Computed values

Crystal & Space group & Theory & Total magnetic moment per atom [μ_B/atom] \\
\hline
orthorhombic LaTaO$_{4}$ & - & r²SCAN+rVV10 & 0.0 \\
Y$_{3}$C$_{6}$S$_{2}$ & P$\bar{3}$m1 & r2SCAN & 0.0 \\
BaTeO$_{3}$ & P2$_{1}$/m & PBE & 0.0 \\
Lu2GeWO8 & I-4 & HSE06 & 0.0 \\
LiCu$_{2}$AlP$_{2}$ & Ibam & vdW-DF3-opt2 & 0.0 \\
Sr$_{2}$BC$_{2}$N(CN$_{2}$) & R3m & r2SCAN & 0.0 \\
RbFePdF$_{6}$ & P4$_{2}$/mmc & r²SCAN+U & 0.0 \\
SrPtSn3 & I4mm & PBE & 0.0 \\